Computed values

When the gas-phase dissociative electron attachment e⁻ + SiHClI2 → SiClI2 + H⁻ is calculated with B2GP-PLYP-D3(BJ)//ωB97X-D3(BJ) (remark: not checked against measurements), the 0 K thermochemical threshold energy is 3.01 eV.
We ran r²SCAN on the substitutional-interstitial Al-N pair (Al on the Ir site) in Ir (No. 225) (108-site cell, d$_{pair}$ = 3.24 Å, 2 host neighbors in common, CN(N–Ir) = 4) (remark: not checked against measurements; the interaction reaches far, so further shells and periodic images may matter) and found that its E$_{b}$ (positive if bound) is -0.009 eV.
We ran r²SCAN+rVV10 + spin-orbit coupling on an adatom of Ti on free-standing monolayer h-BN (remark: the electrons may not be bound; such values missed their lab check) and found that its acceptor level (−1/0) above E$_{v}$ is 5.35 eV and its Fermi-level position of the 0/-1 charge-state transition, with the vacuum level as zero is -0.69 eV.
When the gas-phase reaction Mo(MeCp)(CO)(NO) + SiH3OH → MoH(OSiH3)(MeCp)(CO)(NO) (second reactant: a molecular model of a lone silanol, in its smallest model; surface modeled: silica) is calculated with transition-state theory with Eckart tunneling on r²SCAN-D4//ωB97X-D3(BJ) (remark: not checked against measurements; overstated, as the saddle lies below the reactants), the log₁₀[k$_{∞}$(100 °C)/(cm³ molec⁻¹ s⁻¹)] is -9.9, the log₁₀[k$_{∞}$(200 °C)/(cm³ molec⁻¹ s⁻¹)] is -11.0, the log₁₀[k$_{∞}$(300 °C)/(cm³ molec⁻¹ s⁻¹)] is -11.7 and the log₁₀[k$_{∞}$(400 °C)/(cm³ molec⁻¹ s⁻¹)] is -12.2.
We ran HSE06 on r²SCAN geometries on a Zn atom (bonded to 4 O; to 5 O without the defect; 2.42 Å from the defect) at an O vacancy holding one H (charge -1; as H on metal; the missing O was bonded to 1 In, 1 Ga and 2 Zn; nearest metals Ga at 1.7 Å, Zn at 2.0 Å, Zn at 2.4 Å, In at 3.1 Å and Ga at 3.2 Å) in amorphous InGaZnO4 (remark: such values missed their lab check; a learned potential made the glass; it may ionize in a larger cell; metals trap two of the electrons, and in HSE06 such forms are almost never as stable as charge +1) and found that its C_Q (e²qQ/h) of ⁶⁷Zn is 30.4 MHz.
We ran a mean-field microkinetic model on optB88-vdW//rev-vdW-DF2 (worse than guessing on published processes) on thermal ALD of CuAl2 on Al-terminated θ-CuAl2(001) from [Cu(Me-amd)]2, then Al(CH3)3 (doses: 10 Pa for 2 s then 100 Pa for 10 s, with 5 s purges, Me-amd: N,N'-dimethylacetamidinate) (remark: this model missed its lab check; growth from the precursor alone may be false; the precursor already loosens a ligand as it lands; the model has no sink for the precursor's carbon, so any that stays limits growth; saturation is unsure, as dense layers rebuild the surface; no growth of CuAl2, with solid C favoured; that may be false, as this functional puts deposition too far uphill) and found that its net growth per cycle (GPC) of Al at 200 °C is 0.00 atoms/nm² and its net growth per cycle (GPC) of Cu at 200 °C is 0.00 atoms/nm².
When rutile TiO$_{2}$ with 2 Ti replaced by La and 1 oxygen vacancy in a supercell of 8 formula units (lowest-energy configuration found, (101) film coherently strained to SnO$_{2}$, space group P1) is calculated with GGA-PBEsol (remark: not checked against measurements; the rutile cell is probably only metastable; the rutile cell is partly reconstructed; for one orientation of the dopants), the computed band gap E$_{g}$ is 2.81 eV.
When the aqueous cleavage of the Si-Si bond of SiH2(OH)-SiH2CH3 (a cluster model of carbon-doped silicon) by F⁻ (3 further explicit waters, etchant at 1 mol/L, associative path) is calculated with DLPNO-CCSD(T)/CBS//B3LYP-D4 plus ωB97M-V/SMD solvation (remark: this method missed its lab check; the change with temperature is unreliable), the common logarithm of the transition-state theory (TST) rate per bond per second in 1 molar etchant at 80 °C is -2.0.
We ran r²SCAN-D4//ωB97X-D3(BJ) on the gas-phase protolysis NiCp2 + HI → NiCpI + CpH (remark: the same calculation in ωB97M-V missed its lab check on activation energies) and found that its enthalpy barrier at 298 K with respect to the free reactants on the triplet potential energy surface is 51.6 kJ mol⁻¹.
When a 5-atom Ti cluster on Si(111), with one CH3 on each top Si atom (lowest heaped or upright form) is calculated with r²SCAN+rVV10 (remark: may include a change of the surface itself), the minimum intra-cluster Ti-Ti bond length is 2.48 Å, the nearest-neighbour distance to surface H is 2.12 Å, the Bader charge transfer from the cluster to the support (positive when the cluster loses electrons) is 0.53 e, the net spin magnetisation of the cluster by Hirshfeld partitioning is 2.0 Bohr magnetons and the energy to detach the cluster from the support with its shape held frozen (positive if bound) is 1.11 eV.
We ran r²SCAN on a Ga atom (bonded to 5 O; to 4 O without the defect; 3.82 Å from the defect) at interstitial H (charge -1; as H on metal; nearest metals Ga at 1.6 Å, Ga at 2.1 Å, Ga at 2.8 Å, Ga at 2.8 Å and Ga at 3.5 Å) in amorphous Ga$_{2}$O$_{3}$ (remark: not checked against measurements; a learned potential made the glass; usually not the lowest form at this charge; without the cell's charged background, about 0.2 eV higher per unit of positive charge; with the core hole its sign may differ) and found that its Ga 1s binding energy shift in the initial-state approximation, relative to the Ga mean in the pristine film is -0.14 eV and its initial-state gallium 1s core-electron binding energy minus that of the same atom without the defect is -0.37 eV.
When a surface Rh atom (bonded to 9 Rh, and to N of the adsorbate; 0.1 Å above the adsorbate-free surface's top heavy atom) beside intact adsorbed HNMe2 on bare (111)-oriented rhodium surface (surface coverage 1.01 nm⁻²) is calculated with r²SCAN on r²SCAN+rVV10 geometries, the ground-state q$_{Bader}$(Rh) is 0.11 e and the net Bader charge of the core-ionized rhodium atom, core-hole charge included is -0.02 e.
When an O atom (bonded to 2 Al at 1.72 to 1.93 Å and 1 In at 2.11 Å; 2.4 Å from the defect's centre; 0.9 Å into the amorphous Al2O3 from the interface) at an O vacancy (charge +2; 0.1 Å into the amorphous In3GaZn2O8 from the interface) in a stack of a-Al$_{2}$O$_{3}$/a-In$_{3}$GaZn$_{2}$O$_{8}$ stack is calculated with r²SCAN ΔSCF on HSE06 geometries (remark: atoms' shifts narrowly missed their lab check; one small model of the interface; includes a wider rearrangement of the stack; atoms move off their sites), the O 1s chemical shift relative to the same atom in the absence of the defect is 0.81 eV.
We ran r²SCAN ΔSCF on r²SCAN+rVV10 geometries on a Cl atom (in ClMo; bonded to Mo, and to 2 W of the surface) of the adsorbed product of the step MoCl3* → MoCl2* + Cl* (earlier: MoCl5 dissociates at its bond to Cl, then the fragment gives Cl to the face) on bare (110)-oriented tungsten surface (surface coverage 0.88 nm⁻²) (remark: its lab check passed, but had no case like this; one Cl had left the Mo atom beforehand, which the equation doesn't show; the product may have lower forms) and found that its binding energy of the Cl 2p3/2 photoemission line (zero at the Fermi level, calibrated using one measured line) is 198.82 eV.
When a neutral As atom interacting with a neutral Cd atom in vacuum (lowest-energy state found, with respect to the isolated atoms) is calculated with scalar-relativistic ωB97M-V (remark: not checked against measurements), the pair potential V(r) at r = 0.7 Å is 756.1 eV, the pair potential V(r) at r = 0.8 Å is 468.0 eV, the pair potential V(r) at r = 0.9 Å is 291.0 eV, the pair potential V(r) at r = 1 Å is 179.7 eV, the pair potential V(r) at r = 1.1 Å is 112.3 eV and the pair potential V(r) at r = 1.2 Å is 71.16 eV.
When cation-codoped polar orthorhombic ZrO$_{2}$ containing Ca (6.25% of cation sites) and W (6.25% of cation sites) (zero pressure, one Zr$_{28}$Ca$_{2}$W$_{2}$O$_{64}$ SQS) is calculated with LDA, the tr(ε^S)/3 (static, relative) is 25.7, the static relative permittivity ε$_{r}$ along the long axis a at constant strain is 22.1, the strain-clamped static dielectric constant ε$_{bb}$ is 28.0 and the ε$_{33}$^S (static, polar axis c) is 27.1.